Q: What does DFT (PBEsol) give for Fe₃Co₃Pt₂ in Pmm2 (1 + 1 superlattice)?
A: The net magnetic moment is 1.7 μB per atom.

Q: What does DFT (PBEsol) give for CoAgCu₄ in C2/m (2 + 2 superlattice)?
A: The net magnetic moment is 0.3 μB per atom.

Q: What does DFT (PBEsol) give for Ir₂Co₃Ni₃ in Pmn2₁ (2 + 2 superlattice)?
A: The net magnetic moment is 1.0 μB per atom.

Q: What does DD-r²SCANH give for Rb₂MnBr₂Cl₂ in I4/mmm (1 + 1 superlattice) (remark: not the ground state)?
A: The net magnetic moment is 0.7 μB per atom.

Task: estimate the SCAN+rVV10 result for Mo₂Ni₃Pt₃ in R-3m (1 + 1 superlattice) (remark: doubtful).
Answer: net magnetic moment 0.5 μB per atom

Task: estimate the HISS result for MnCu₄ZnInGa in P4/mmm (1 + 1 superlattice).
Answer: net magnetic moment 0.5 μB per atom

Q: What does DFT (PBEsol) give for a sheet of MnSeTe (two layers, parallel, Se over Te)?
A: The net magnetic moment is 1.0 μB per atom.

Q: What does MVS give for CuAgAlFeS₄ in I-4 (1 + 1 superlattice) (remark: not the ground state)?
A: The net magnetic moment is 0.6 μB per atom.